Calculated properties

Within r2SCAN, Rh<sub>2</sub>CuSi in No. 123 is found to have a g(E<sub>F</sub>) of 0.37 per eV per atom.
Y4ScTe5 in I4/mmm was studied in r2SCAN+rVV10, where its g(E<sub>F</sub>) equals 0.46 per eV per atom.
Within r2SCAN, MgCuZn4 in Pmma is found to have a g(E<sub>F</sub>) of 0.25 per eV per atom.
Within r2SCAN, Sc<sub>2</sub>Rh<sub>4</sub>Ga<sub>3</sub> in No. 12 is found to have a g(E<sub>F</sub>) of 0.25 per eV per atom.
ZrPtZn in No. 62 was studied in r2SCAN, where its g(E<sub>F</sub>) equals 0.52 per eV per atom.
Within r2SCAN, TiMo<sub>2</sub>NiP<sub>4</sub> in No. 164 is found to have a g(E<sub>F</sub>) of 0.40 per eV per atom.
Within r2SCAN, ScCu<sub>6</sub>Al<sub>6</sub> in No. 71 is found to have a g(E<sub>F</sub>) of 0.24 per eV per atom.
Within r2SCAN, ordered Ba<sub>0.5</sub>Ca<sub>0.5</sub>ZnGe in No. 164 is found to have a g(E<sub>F</sub>) of 0.16 per eV per atom.
Within r2SCAN+rVV10, Eu<sub>3</sub>GaP<sub>3</sub> in No. 64 is found to have a g(E<sub>F</sub>) of 0.40 per eV per atom.
CaLa2Y6 in P-1 was studied in r2SCAN, where its g(E<sub>F</sub>) equals 0.99 per eV per atom.
Within r2SCAN, MgMo<sub>6</sub>S<sub>8</sub> in No. 148 is found to have a g(E<sub>F</sub>) of 0.61 per eV per atom.
Within r2SCAN, MgAg14Ge in Amm2 is found to have a g(E<sub>F</sub>) of 0.28 per eV per atom.
ytterbium(III) sulfide in No. 62 was studied in r2SCAN, where its g(E<sub>F</sub>) equals 0.81 per eV per atom.
Within r2SCAN, CaY<sub>2</sub>Co in No. 12 is found to have a g(E<sub>F</sub>) of 0.76 per eV per atom.
La3MgC in Pm-3m was studied in r2SCAN, where its g(E<sub>F</sub>) equals 1.33 per eV per atom.
Within r2SCAN, Sc<sub>5</sub>TiPd<sub>6</sub> in No. 71 is found to have a g(E<sub>F</sub>) of 0.76 per eV per atom.
Sr<sub>3</sub>YSn<sub>12</sub> in No. 123 was studied in r2SCAN, where its g(E<sub>F</sub>) equals 0.40 per eV per atom.
NaYPd6O8 in Pm-3 was studied in r2SCAN, where its g(E<sub>F</sub>) equals 0.14 per eV per atom.
Within r2SCAN, Sc3Sb2O2 in C2/m is found to have a g(E<sub>F</sub>) of 0.15 per eV per atom.
ordered Ti<sub>2</sub>Ga<sub>0.5</sub>Al<sub>0.5</sub>O in No. 187 was studied in r2SCAN, where its g(E<sub>F</sub>) equals 0.63 per eV per atom.
Ca<sub>2</sub>Pd<sub>2</sub>Sn<sub>3</sub> in No. 12 was studied in r2SCAN, where its g(E<sub>F</sub>) equals 0.41 per eV per atom.
Mn<sub>3</sub>Ni in No. 225 was studied in r2SCAN, where its g(E<sub>F</sub>) equals 0.69 per eV per atom.
Within r2SCAN, Gd<sub>3</sub>Pt<sub>2</sub>Tl<sub>3</sub> in No. 189 is found to have a g(E<sub>F</sub>) of 0.52 per eV per atom.
Within r2SCAN, SrPdZn in P-6m2 is found to have a g(E<sub>F</sub>) of 0.39 per eV per atom.